First-principles data

| crystal | symmetry | system | method | result |
|---|---|---|---|---|
| tetragonal Ag1 Ga1 O4 Zn2 | I-42m, no. 121 | pressurized to 4 GPa | MS0 | computed smallest direct gap 0.486 eV |
| orthorhombic Bi2 Sb1 Ti1 | Cmc21, no. 36 | - | DFT-PBEsol | computed band gap 0.0 eV |